{"formula": "(101) surface of α-cristobalite SiO2 with 4.9 Q³ silanols/nm²", "case": "band of the twist of CH2 bonded to two C (the higher in wavenumber of 2 such; one mode per cell) at the reacting site after the step O-H* + Ir(MeCp)(chd) → O-Ir(chd)* + MeCpH (chd = 1,3-cyclohexadiene), 1.6 nm² cell", "xc": "r²SCAN+rVV10", "remark": "not checked against measurements; the product may have lower forms", "IR band intensity per simulation cell (electric field along the surface normal) [km/mol]": 0.2}